compound & functional & remark & result \\
\hline
Cmcm InPO4(011) on Fd-3m Si(100) & r²SCAN+rVV10 with HSE06 band edges & - & valence band offset (InPO4 relative to Si) -3.08 eV; conduction band offset (InPO4 relative to Si) 0.332 eV \\
a-Sc0.9Ca0.1O1.45/4H-SiC interface & r²SCAN with hybrid band edges & a learned potential made the glass; this method failed a lab check: barrier for electrons & conduction band offset (Sc0.9Ca0.1O1.45 relative to 4H-SiC) 0.616 eV \\